| compound | space group | system | functional | remark | result |
|---|---|---|---|---|---|
| theta-TaN | P-6m2 | Pd substituting for Ta, 5.56% Pd | r2SCAN | - | DOS near E_F (about ±0.4 eV) 0.124 states/eV per atom |
| LaBiO₄(001) | C2/c, No. 15 | slab thickness = 6.2 Å | LDA | - | ionisation energy 5.79 eV |
| Ba₃Hf₂VO₉ | P3̄m1, No. 164 | neutral vanadium interstitial, 30-atom supercell, referenced to the pure elements | PBEsol | doubtful | E_form 4.21 eV |
| MgZn₃S₂Se₂ | R3m, No. 160 | neutral Se on the S site (next to 1 Mg and 3 Zn), 32-atom supercell, referenced to the pure elements | HSE06 | doubtful: it includes the strain energy of another functional's geometry | E_form 0.16 eV |
| Pd₄Te(001) | P4̄2₁c, No. 114 | slab thickness = 5.7 Å | PBEsol+DMFT | - | long-time d-shell moment in the paramagnet (maximum over sites) 0.052 Bohr magnetons; max. d-shell μ_inst 0.676 Bohr magnetons; quasi-particle mass in units of the bare band mass 1.094 |
| MgLa₂Co₂(010) | Immm, No. 71 | slab thickness = 5.7 Å | PBEsol | - | calculated VBM–CBM gap 0.00 eV |
| Ba2TiNbO6 | P4/mmm | - | LAK | - | DOS near E_F (about ±0.4 eV) 0.214 states/eV per atom |
| Ti₂Ni₃ | Cmcm, No. 63 | - | HSE06 | - | DOS near E_F (about ±0.2 eV) 0.463 states/eV per atom |
| ZrMoGe(001) | Pnma, No. 62 | slab thickness = 8.3 Å | vdW-DF2 | doubtful: it includes the strain energy of another functional's geometry | γ_surf 1.71 J/m2 |
| SrZn₃Ga₉ | P1̄, No. 2 | neutral Ga-site vacancy (next to 8 Ga, 2 Sr and 2 Zn), 26-atom supercell, referenced to the pure elements | HSE06 | doubtful: it includes the strain energy of another functional's geometry | E_form 0.01 eV |
| Ca2CoTeO6 | P21/c | (010) surface, 5.6 Å film | r2SCAN | - | calculated VBM–CBM gap 0.74 eV |
| NbMoCo₄ | P3̄m1, No. 164 | - | PBEsol | - | bulk elastic modulus 269 GPa |
| Nb₄W₅ | I4/mmm, No. 139 | - | r2SCAN | - | DOS near E_F (about ±0.2 eV) 0.573 states/eV per atom |
| Cu3Si | Pmmn | neutral Cu vacancy (site 2 of 2), 32-atom cell, Si-rich | r2SCAN+D3(BJ) | doubtful: it includes the strain energy of another functional's geometry | E_form 0.84 eV |
| Zr₄CoIrPt₂Cu₄Al₄ | I4̄2m, No. 121 | - | vdW-DF-C09 | - | DOS near E_F (about ±0.4 eV) 0.539 states/eV per atom |
| Fe₂PtPdNi₂ | P4/mmm, No. 123 | - | EAM (force field) | doubtful: it relaxed to a cell whose proportions differ from the given one's by over 8% | lowest zone-center optical phonon frequency (negative if imaginary) 83.65 cm^-1 |
| La₃PSe₂(001) | Immm, No. 71 | slab thickness = 19.2 Å | HSEsol | doubtful: it includes the strain energy of another functional's geometry | γ_surf 0.82 J/m2 |
| CaAg₂AlS₄ | I4̄2m, No. 121 | neutral Al-site vacancy, supercell of 32 atoms | rMS-RPBEl | - | DOS near E_F (about ±0.4 eV) 0.311 states/eV per atom |
| Ba₂BiNbO₆(010) | C2/m, No. 12 | slab thickness = 6.0 Å | LDA | doubtful: it includes the strain energy of another functional's geometry | γ_surf 0.80 J/m2 |
| ScZr₂P(010) | Cmcm, No. 63 | slab thickness = 10.4 Å | LDA | - | DOS near E_F (about ±0.2 eV) 1.227 states/eV per atom |
| GeBiTe₃ | P3̄1m, No. 162 | two-dimensional (2D) nanosheet, 1 ML | HSE06+D3(BJ) | - | ionisation energy 5.64 eV |
| Ta₅Nb₃C₂N₂ | P3m1, No. 156 | neutral Nb-site vacancy (site 2 of 3), supercell of 48 atoms | r2SCAN | - | DOS near E_F (about ±0.4 eV) 0.385 states/eV per atom |
| Ba3Sr2In4 | P-3m1 | (10-11) surface, 13.8 Å film | r2SCAN | - | mean nearest-neighbor separation 3.437 angstrom; film thickness t from the outermost nuclear positions 14.37 angstrom; shortest interatomic distance 3.182 angstrom |
| La6Bi2AsTe3 | P-1 | Pb substituting for Bi, 1 in 6 | HSE06 | - | DOS near E_F (about ±0.4 eV) 0.336 states/eV per atom |